Formula; Symmetry; Theory; Result
Fr₂PdS₂; #71; r2SCAN+rVV10; "Pd 4d PDOS per atom integrated over occupied states 8.9; mean energy of the filled palladium 4d states measured from the valence band edge -2.49 eV; S 3p PDOS per atom integrated over occupied states 4.9; mean energy of the filled sulfur 3p states measured from the valence band edge -2.42 eV"
Tl₂MnBr₂Cl₂; #12; r2SCAN+U+rVV10; "Tl 6s PDOS per atom integrated over occupied states 1.9; mean energy of the filled thallium 6s states measured from the valence band edge -3.56 eV; Tl 6p PDOS per atom integrated over occupied states 0.8; Mn 3d PDOS per atom integrated over occupied states 5.2; mean energy of the filled manganese 3d states measured from the valence band edge -3.21 eV; Br 4p PDOS per atom integrated over occupied states 5.5"
CsSeO₂Cl; #11; r2SCAN meta-GGA; "O 2p PDOS per atom integrated over occupied states 4.8; mean energy of the filled oxygen 2p states measured from the valence band edge -2.23 eV"
Ba₂Pt₃O₈; #166; r2SCAN meta-GGA; "Ba 5p PDOS per atom integrated over occupied states 5.8; mean energy of the filled barium 5p states measured from the valence band edge -11.99 eV; Pt 5d PDOS per atom integrated over occupied states 7.6; mean energy of the filled platinum 5d states measured from the valence band edge -4.45 eV; O 2p PDOS per atom integrated over occupied states 4.9; mean energy of the filled oxygen 2p states measured from the valence band edge -4.22 eV"